DFT results

r2SCAN+rVV10 predicts that the removal of one surface atom as SiH(g) on Si(100)(2×1)-H, one H atop each dimer atom (surface area of 1.18 nm² per cell) (remark: not checked against measurements; an upper bound) has a removal energy (at the easiest site found, with any ligands taken from the surface) of 6.92 eV. rev-vdW-DF2//r2SCAN+rVV10 gives the removal of one surface atom as Ir(g) on I-covered Ir(111) at a coverage of 5.2 I atoms/nm², starting from the clean surface (surface area of 0.76 nm² per cell) (remark: not checked against measurements; an upper bound) a removal energy (at the easiest site found, with any ligands taken from the surface) of 8.54 eV.